crystal  functional  remark  result
gas-phase reaction Re(CO)4 → Re(CO)3 + CO  a collision-limit estimate on ωB97M(2)//PBE0-D3(BJ)  not checked against measurements  log₁₀ of the upper-bound high-pressure-limit rate coefficient in s⁻¹ at 200 °C -4.3; log₁₀ of the upper-bound high-pressure-limit rate coefficient in s⁻¹ at 300 °C -0.4; log₁₀ of the upper-bound high-pressure-limit rate coefficient in s⁻¹ at 400 °C 2.4
the gas-phase reaction SbCl2(NH2) → SbCl2 + NH2  a collision-limit estimate on PBE0-D3(BJ)  not checked against measurements  log₁₀ of the upper-bound high-pressure-limit rate coefficient in s⁻¹ at 200 °C -12.6; log₁₀ of the upper-bound high-pressure-limit rate coefficient in s⁻¹ at 300 °C -7.3; log₁₀ of the upper-bound high-pressure-limit rate coefficient in s⁻¹ at 400 °C -3.7
gas-phase reaction AsEt3 → AsEt2 + Et  a collision-limit estimate on ωB97M-V//PBE0-D3(BJ)  not checked against measurements  log₁₀ of the upper-bound high-pressure-limit rate coefficient in s⁻¹ at 200 °C -8.4; log₁₀ of the upper-bound high-pressure-limit rate coefficient in s⁻¹ at 300 °C -3.4; log₁₀ of the upper-bound high-pressure-limit rate coefficient in s⁻¹ at 400 °C 0.1
gas-phase reaction In(NEt2)3 → In(NEt2)2 + NEt2  a collision-limit estimate on ωB97M(2)//PBE0-D3(BJ)  not checked against measurements  log₁₀ of the upper-bound high-pressure-limit rate coefficient in s⁻¹ at 200 °C -5.6; log₁₀ of the upper-bound high-pressure-limit rate coefficient in s⁻¹ at 300 °C -1.0; log₁₀ of the upper-bound high-pressure-limit rate coefficient in s⁻¹ at 400 °C 2.3
the gas-phase reaction [Y(tBu)3]2 → 2 Y(tBu)3  a collision-limit estimate on ωB97M-V//PBE0-D3(BJ)  not checked against measurements  log₁₀ of the upper-bound high-pressure-limit rate coefficient in s⁻¹ at 200 °C 0.7; log₁₀ of the upper-bound high-pressure-limit rate coefficient in s⁻¹ at 300 °C 4.3; log₁₀ of the upper-bound high-pressure-limit rate coefficient in s⁻¹ at 400 °C 6.8
the gas-phase reaction [Mg(SH)2]2 → 2 Mg(SH)2  a collision-limit estimate on ωB97M-V//PBE0-D3(BJ)  not checked against measurements  log₁₀ of the upper-bound high-pressure-limit rate coefficient in s⁻¹ at 200 °C -0.6; log₁₀ of the upper-bound high-pressure-limit rate coefficient in s⁻¹ at 300 °C 2.7; log₁₀ of the upper-bound high-pressure-limit rate coefficient in s⁻¹ at 400 °C 5.1
the gas-phase reaction InMe3(OH2) → InMe3 + H2O  a collision-limit estimate on CCSD(T)//PBE0-D3(BJ)  not checked against measurements  log₁₀ of the upper-bound high-pressure-limit rate coefficient in s⁻¹ at 200 °C 12.2; log₁₀ of the upper-bound high-pressure-limit rate coefficient in s⁻¹ at 300 °C 12.9
the gas-phase reaction [ZnH(OtBu)]2 → 2 ZnH(OtBu)  a collision-limit estimate on CCSD(T)//PBE0-D3(BJ)  not checked against measurements  log₁₀ of the upper-bound high-pressure-limit rate coefficient in s⁻¹ at 200 °C -1.4; log₁₀ of the upper-bound high-pressure-limit rate coefficient in s⁻¹ at 300 °C 2.2; log₁₀ of the upper-bound high-pressure-limit rate coefficient in s⁻¹ at 400 °C 4.7